Computed values

Calculations on Al on Hf's site in a stack of monoclinic HfO2(010) between Mo(110) electrodes (5.5 Å from the electrode's outer plane at interface 1, in the monoclinic HfO2, at a site bonded to 7 O, 9.4×10¹³ per cm²) with DFT-r2SCAN (remark: one site in one model; not checked against measurements) yield a defect formation energy with E<sub>F</sub> at the electrode's Fermi level, referenced to bulk fcc Al and hcp Hf of 2.00 eV. With LAK, we obtain for N on O's site in a stack of monoclinic HfO2(010) between TiN(001) electrodes with 7.5 more O per nm² (4.5 Å from the electrode's outer plane at interface 1, in the monoclinic HfO2, at a site bonded to 3 Hf, 9.4×10¹³ per cm²) (remark: one site in one model; not checked against measurements) a formation energy at the Fermi energy of the electrode, using N<sub>2</sub> and O<sub>2</sub> molecules as chemical potential references of 4.26 eV. With DFT-PBEsol, we obtain for La on the Ru sublattice in an amorphous Al<sub>2</sub>O<sub>3</sub> stack with Ru(0001) electrodes on both sides (interface 1, first electrode layer from the oxide, 1 oxygen and 9 ruthenium neighbours, N = 10.5×10¹³ cm⁻²) (remark: one site in one model; not checked against measurements) a ΔE<sub>f</sub> at the electrode Fermi energy (reference states: dhcp-La, hcp-Ru) of -0.86 eV. With LAK, we obtain for the O site occupied by H in a stack of amorphous Al<sub>2</sub>O<sub>3</sub> between two TiN(001) contacts with an extra 5.2 O per nm² (in a-Al<sub>2</sub>O<sub>3</sub>, 8.8 Å from the outermost atomic plane of the electrode at interface 1, coordinated by 3 Al, 8.6×10¹³ cm⁻²) (remark: one site in one model; includes another atom's leaving its site; includes a wider rearrangement of the stack; a lone defect's would differ; not checked against measurements) a formation energy at the Fermi energy of the electrode, using H<sub>2</sub> and O<sub>2</sub> molecules as chemical potential references of 4.24 eV.